Computed values

HSE06 run on PdSBr (C2/m), +3% biaxial strain in the (001) plane, other dimensions held finished: theoretical lowest direct band-gap energy E_dir = 1.772 eV
LDA run on SiH4 (I-43m, no. 217), ε_biax = -2.4% in the (111) plane (remark: doubtful) finished: electron effective mass = 0.67 m₀
PBEsol0 run on Ga3Al3Sb2PAs3 (Cm, no. 8), uniaxial ε_[100] = +3%, ε⊥ = 0 finished: theoretical lowest direct band-gap energy E_dir = 2.221 eV
DD-RSH-CAM run on LaAlF6 (Fm-3m, no. 225), uniaxial ε_[110] = +2%, ε⊥ = 0 finished: theoretical electronic band gap = 13.98 eV
PET-OMAD-S (machine-learned potential) run on Cu2HgSnSTe3 (Cm, no. 8) finished: shear modulus (VRH average) = 17.91 GPa, VRH Young's modulus = 48.24 GPa, Poisson's ratio (Hill) = 0.347, vL (polycrystal) = 3.404 km s⁻¹, polycrystalline shear wave velocity = 1.650 km s⁻¹, elastic-constant Debye temperature TD = 183.6 K
PBEsol run on Hg2Cd2S3Se (P4/mmm, no. 123), with the lattice vectors of Pb2Cd2S3Se finished: DOS within ~0.2 eV of EF = 0.325 states/eV per atom
SevenNet-l3i5 (machine-learned potential) run on NbWCu2Rh2 (Imm2) finished: cell volume per atom = 14.5 Å3/atom
DD-RSH-CAM run on KAgC2N2 (R-3m, no. 166), uniaxially strained by -3% along [1-100] finished: theoretical lowest direct band-gap energy E_dir = 7.189 eV
SevenNet-l3i5 (machine-learned potential) run on AlSe (Fm-3m, no. 225) finished: formation energy per atom = -0.38 eV per atom
SevenNet-l3i5 (machine-learned potential) run on YTiCl6 (Fm-3m, no. 225) finished: lowest optical phonon frequency at Γ (imaginary shown as negative) = -29.69 cm-1
mBEEF run on Hf2W2N3 (Imm2) (remark: doubtful: it includes the strain energy of another functional's geometry) finished: formation energy per atom = -0.77 eV per atom
r2SCAN-L run on ZrMo2SnS8 (P2/m, no. 10), 4 GPa finished: DOS within ~0.4 eV of EF = 0.335 states/eV per atom